First-principles data

## Si: silicon with 2 O and 2 P added, and 2 Si removed, in charge state +1, structure aa85f3
PBEsol results
energy from the start: -0.23 eV